With r2SCAN+rVV10, we obtain for a surface Pt atom (bonded to 9 Pt, and to Ru of the adsorbate; level with the adsorbate-free surface's top heavy atom) beside the adsorbed product of the step Ru(dmbd)(CO)3 → Ru(dmbd)(CO)2* + CO* (dmbd = 2,3-dimethylbutadiene) on bare Pt(111) (coverage 0.94 per nm²) (remark: the program warned about the relaxation's electronic state; the product may have lower forms) a smallest bond length d(Pt–Pt) of 2.70 Å, a longest Pt–Pt bond length of 2.98 Å and a d(Pt–Ru_ads) of 2.59 Å.